Computed values

PW91 gives Ge2STe (Cm) (-0.75% biaxial strain in the (100) plane) a cell volume per atom of 24.4 A^3/atom.
vdW-DF-cx gives CsPbF3 (Amm2) a calculated minimum direct energy gap of 3.099 eV.
MACE-MPA-0 (machine-learned potential) predicts that CoPd2Fe (Cm) has a cell volume per atom of 13.8 A^3/atom.
revTPSS gives ordered W0.5Mo0.5 (Cmmm) an average DOS within approximately ±0.2 eV of the Fermi level of 0.519 states/eV per atom and an average vF of 7.784 10⁵ m/s.